First-principles data

ordered In0.25Al0.75P [P-43m, cubic], O at the P position (OP), ordered alloy, chemical potentials referenced to the elemental phases / r²SCAN with HSE06 band edges (remark: not checked against measurements) / formation energy with Fermi level in mid gap: -1.52 eV / most stable charge with Fermi level in mid gap: 1 e
Si dangling bond (backed by three Si) with added F near the interface of HfO2/SiO2 on Si(001), 0.6 Å deep in Si, interface 1, top SiO2/Si(001) interface / HSE06 hybrid DFT (remark: one site in one model; the site was built around H, so may be tight; a lower structure may be missing; not checked against measurements) / binding energy (positive if bound) relative to interstitial F 6.5 Å into the Si (Fermi level at the VBM of Si): 2.40 eV / binding energy (positive if bound) relative to interstitial F 6.5 Å into the Si (Fermi level at mid-gap of Si): 2.97 eV / binding energy (positive if bound) relative to interstitial F 6.5 Å into the Si (Fermi level at the CBM of Si): 2.69 eV
zinc-blende InP [F-43m], Zr migration by the interstitial mechanism, path: the lowest for long-range travel, charge +4 / DFT (PBEsol) (remark: the same calculation in r2SCAN missed its lab check) / migration volume (positive if pressure raises the barrier): 2.0 Å³ / slope of the migration barrier with tensile biaxial strain in the (001) plane: -7 meV/% / slope of the migration barrier with tensile strain under uniaxial stress along [110] (minimum over orientations): -33 meV/% / slope of the migration barrier with tensile strain under uniaxial stress along [110] (maximum over orientations): 25 meV/%
gas-phase dissociative ionization e⁻ + PdMe2(PMe3) → PdMe2 + PMe3⁺ + 2 e⁻ / PBE0-D3(BJ)//ωB97X-D3(BJ) (remark: not checked against measurements) / thermochemical threshold energy at 0 K: 8.95 eV
a-ZrSiO4, one Ar atom, at one cell's bottleneck, in a ring of 1 Zr, 6 Si and 7 O atoms, centred 1.68 Å from the nearest atom of the undisturbed glass, closest contact Ar to O 2.60 Å / r²SCAN+rVV10 (remark: a learned potential made the glass) / length of the hop over the barrier: 5.7 Å / largest net move of an atom of the glass in the hop over the barrier: 1.0 Å / barrier of that single hop from its shallower side (at coarser settings): 0.45 eV / barrier of that single hop from its deeper side (at coarser settings): 2.25 eV
hexagonal La2O3(0001) hydroxylated to 10.0 OH groups/nm², O atom (in C7H12NOZr; bonded to H and Zr; accepting 2 H bonds from O) of the adsorbed product of the step O-Zr(C5H5)(NMe2)2* + H2O → O-Zr(C5H5)(NMe2)(OH)* + HNMe2 (earlier: ZrCp(NMe2)3 binds at O-H and loses NMe2 as HNMe2), at a coverage of 0.83/nm² / PBEsol ΔSCF on r²SCAN+rVV10 geometries (remark: its lab check passed, but had no case like this; one of several forms of this termination; the surface is metastable, as it has a lower form; the product may have lower forms; a little less sure, as it converged slowly) / core-level O 1s binding energy (from the vacuum level of the adsorbate-free surface, calibrated to one measured line): 534.62 eV
the gas-phase dissociative ionization e⁻ + SbCl2(NEt2) → SbCl2 + NEt2⁺ (rearranged) + 2 e⁻ / CCSD(T)//ωB97X-D3(BJ) (remark: not checked against measurements) / thermochemical threshold energy at 0 K: 7.59 eV
interstitial O near the interface of Al2O3 on cation-terminated In0.5Ga0.5As(001), 0.7 Å into the In0.5Ga0.5As from interface 2, the lower cation-terminated (001) face of In0.5Ga0.5As against Al2O3, bonded to 1 Al + 1 Ga + 1 In at charge 0, bonded to 1 Al + 1 Ga at charge -2, Fermi level at the VBM of In0.5Ga0.5As, against O2 molecules / HISS (remark: one site in one model; the defect moves or rebonds away from this site; not converged with the cell's size; not checked against measurements) / formation energy (charge -2): 0.28 eV
Si(111):F with one F on every top-layer Si atom, plus 6.9 adsorbed F per nm², removal of one surface atom as SiF2(g), surface unit cell of 1.15 nm² / RPBE//r²SCAN+rVV10 (remark: not checked against measurements; a rebuilt layer, which a real surface needn't reach; an upper bound) / removal energy (at the easiest site found, with any ligands taken from the surface): 1.02 eV
the reaction MoBr2* + H* → MoBr* + HBr* on Si-terminated hexagonal MoSi2(10-11) / rev-vdW-DF2 / Mo-Br distance in the transition state (breaking bond): 3.79 Å / Br-H distance in the transition state (forming bond): 1.49 Å / magnitude of the transition state's imaginary frequency (rigid slab): 19 cm-1 / net Bader charge on the adsorbate in the transition state: -0.15 e / zero-point correction to the forward barrier: -0.03 eV
O-doped GaAlAs2 (P-4m2, 1.4×10²¹ cm⁻³, 6.25% of As sites substituted), ordered alloy, periodic array of neutral dopants, at the undoped r2SCAN lattice, site symmetry mm2, no spin-orbit coupling / r2SCAN meta-GGA (remark: not checked against measurements; another form is close in energy, and other methods may prefer it) / magnetic moment per dopant: 0.98 μB / magnetic moment on O: 0.05 μB / magnetic moment on O's neighbors: 0.25 μB
clean Ge(100)-p(2×2) with buckled dimers, surface Ge atom (bonded to 3 Ge, and to Si of the adsorbate; 0.5 Å below the adsorbate-free surface's top heavy atom) beside reacted Si2Cl6 (split into Cl5Si2 (on Ge) and Cl (on Ge)), at a coverage of 0.78/nm² / r²SCAN+rVV10 (remark: other products may be lower) / shortest bond length Ge-Ge: 2.45 Å / longest bond length Ge-Ge: 2.52 Å / bond length Ge-Si (to the adsorbate): 2.36 Å
gaseous RuS2, name: ruthenium disulfide / G0W0@ωB97X-D3(BJ)//ωB97X-D3(BJ) (remark: not checked against measurements; a ground state's spin is unsure) / binding energy of occupied level 13 (counted from the highest, with levels of like energy grouped): 12.4 eV / binding energy of occupied level 14 (counted from the highest, with levels of like energy grouped): 12.4 eV / binding energy of occupied level 15 (counted from the highest, with levels of like energy grouped): 12.9 eV / binding energy of occupied level 16 (counted from the highest, with levels of like energy grouped): 13.4 eV / binding energy of occupied level 17 (counted from the highest, with levels of like energy grouped): 21.0 eV / binding energy of occupied level 18 (counted from the highest, with levels of like energy grouped): 21.3 eV
ZnS [F-43m, cubic], fully relaxed (111)[11-2] shear deformation / RPBE (remark: not checked against measurements; another distortion may set in much earlier) / engineering shear strain at the peak stress: 52.5 %
otherwise clean AlSb(110), reaction AsH2C(CH3)3(g) + CH3* → AsHC(CH3)3* + CH4(g) (exchange with a surface group; the molecule's H atom bonds to the surface group's C atom, and the rest of the molecule stays on the surface) at a surface Al atom, a neighbouring Sb bears H, 1.61 nm² cell / ωB97M-V//r²SCAN+rVV10 (remark: not checked against measurements) / adsorption energy before reaction (negative if bound): -1.32 eV / reaction energy (from the separated reactants to the separated products): -0.80 eV / reaction energy (from the separated reactants to the adsorbed products, before desorption): -1.09 eV / desorption energy of the gaseous product: 0.30 eV
oxygen vacancy near the interface between HfO2 and In-terminated InP(001), 0.3 Å into the amorphous HfO2 from interface 1, the upper cation-terminated (001) face of InP against HfO2, at a site bonded to 1 Hf + 2 In / HSE06 hybrid DFT (remark: one site in one model; one charge is only metastable; includes a wider rearrangement of the stack; not converged with the cell's size; a lower structure may be missing; this method missed its lab check; includes rebonding) / vertical level above valence band of InP (charge +1 to +2): 0.37 eV / relaxation energy after the vertical transition (charge +1 to +2): 1.66 eV / mass-weighted displacement ΔQ between the charge states (+2/+1): 19.8 amu^½ Å